Computed values

Task: estimate the HSE06 result for CsLi3Cd2Se4 in P3m1.
Answer: calculated band gap 1.97 eV

Q: What does HSE06 give for RbCa₂InI₆ in Pmn2₁, no. 31?
A: The calculated band gap is 3.83 eV.